DFT results

HISS predicts that W_Ga near the interface of an a-SiO2 layer on a-InGaZnO4 (model #2) (a-InGaZnO4 side of interface 1, d = 1.8 Å) (remark: one site in one model; shallow levels aren't counted; includes a wider rearrangement of the stack) has a stable charge state q for any E_F in the a-InGaZnO4 gap of 3 e.

TASK gives Hf_Ga defect near the interface between amorphous HfO2 and the amorphous InGaZnO4 beneath it (2.9 Å deep in the a-InGaZnO4 layer measured from interface 1, bonded to 4 O) (remark: one site in one model; shallow levels aren't counted) a stable charge state q for any E_F in the a-InGaZnO4 gap of 1 e.

TASK predicts that an O vacancy with added H and F near the a-Al2O3/a-InGaZnO4 interface (a-Al2O3 side of interface 1, d = 5.1 Å) (remark: one site in one model; shallow levels aren't counted) has a stable charge state q for any E_F in the a-InGaZnO4 gap of 2 e.